Simulation summary

We ran SevenNet-0 (machine-learned potential) on Pb_In in cubic Pd7In in Fm-3m (substitution level 1/4) and found that its ΔE_sub is 0.68 eV.
When Sb_Si (4-fold site) in orthorhombic La2AuCu4Si3 in C222 (substitution level 1/9) is calculated with HSE06 hybrid DFT (remark: doubtful: it includes the strain energy of another functional's geometry), the ΔE_sub is -0.67 eV.
We ran r2SCAN meta-GGA on I_S (site 2 of 3) in orthorhombic silver orthothiophosphate in Pmn21 (substitution level 1/16) and found that its ΔE_sub is 0.96 eV.
When Se_B (site 3 of 3) in hP12-tungsten diboride (substitution level 1/32) is calculated with DFT (PBEsol), the ΔE_sub is 4.49 eV.
We ran DFT (PBEsol) on Hg_Au (next to 2 Au, 3 In and 4 Sb) in orthorhombic Au4In3Sb in Pmm2 (substitution level 1/16) and found that its ΔE_sub is 0.39 eV.
When Cu_Rh in hexagonal Mg3Rh2PdIn3 in P-62m (substitution level 1/6) is calculated with r²SCAN+rVV10, the ΔE_sub is 1.11 eV.
When Al substituting for Ga in BaMg2Ag2Ga2 in R-3m (1 in 8) is calculated with DFT (PBEsol), the ΔE_sub is 0.37 eV.
When Te_S (site 3 of 3) in monoclinic RbTlS5 in Cm (substitution level 1/20) is calculated with HSE06 hybrid DFT, the ΔE_sub is 0.13 eV.
We ran optPBE-vdW on In substituting for Mg in MgPd2Ga in Fm-3m (1 in 8) and found that its ΔE_sub is 1.02 eV.
We ran r2SCAN meta-GGA on Ni_Mn (3-fold site) in orthorhombic Mn6B2Si in Immm (substitution level 1/24) (remark: doubtful: it includes the strain energy of another functional's geometry) and found that its ΔE_sub is -3.38 eV.
When Al_In (next to 4 As) in triclinic In2Ga5P2As5 in P1 (substitution level 1/4) is calculated with DFT (PBEsol), the ΔE_sub is -0.56 eV.
We ran DFT (PBEsol) on Sc_Cu in chalcopyrite-type CuPN2 (substitution level 1/8) (remark: doubtful) and found that its ΔE_sub is 0.04 eV.
We ran optB88-vdW on Ga substituting for Ge (next to 4 Ni, 4 Pd and 1 Ti) in TiPdNi2Ge2 in P4mm (1 in 8) (remark: doubtful: it includes the strain energy of another functional's geometry) and found that its ΔE_sub is -0.05 eV.
We ran HSE06 hybrid DFT on Sn_Nb in cubic barium ferroniobate in Fm-3m (substitution level 1/4) (remark: not the ground state; doubtful: it includes the strain energy of another functional's geometry) and found that its ΔE_sub is 6.87 eV.
When Ga substituting for Al in ZrCo2Al in Fm-3m (1 in 8) is calculated with PET-OMat-S (machine-learned potential), the ΔE_sub is 0.33 eV.
We ran DFT (PBEsol) on Al_Ga (site 1 of 3) in rhombohedral Ga7Te10 in R32 (substitution level 1/14) and found that its ΔE_sub is -0.03 eV.
When Te_Se (next to 1 Pt and 2 Ti) in monoclinic TiPtS2Se2 in Pm (substitution level 1/8) is calculated with r2SCAN meta-GGA (remark: doubtful: it includes the strain energy of another functional's geometry), the ΔE_sub is 0.42 eV.
When Sb_Si in ilmenite-type magnesium metasilicate (substitution level 1/8) is calculated with r2SCAN meta-GGA (remark: doubtful), the ΔE_sub is 7.05 eV.
When Mn substituting for Zr in La2Zr2O7 in Fd-3m (1 in 8) is calculated with DFT (PBEsol), the ΔE_sub is 5.69 eV.
We ran r²SCAN+D3(BJ)-ATM on Al_Hg (site 1 of 2) in tetragonal CuHg2BS4 in I-4 (substitution level 1/8) and found that its ΔE_sub is -1.40 eV.
We ran TM on Zr_Y in Y3Al5O12 garnet (substitution level 1/12) (remark: doubtful: it includes the strain energy of another functional's geometry) and found that its ΔE_sub is 2.11 eV.
When Ag substituting for Cu in ZrCuGeAs in P4/nmm (1 in 8) is calculated with SG4 (remark: doubtful: it includes the strain energy of another functional's geometry), the ΔE_sub is 0.65 eV.
When Sn_Al in trigonal silver thioaluminate in P3m1 (substitution level 1/9) is calculated with r²SCAN+rVV10, the ΔE_sub is 2.79 eV.
When Br_Cl in rhombohedral Rb2AuCl in R-3m (substitution level 1/7) is calculated with HSE06 hybrid DFT, the ΔE_sub is 0.28 eV.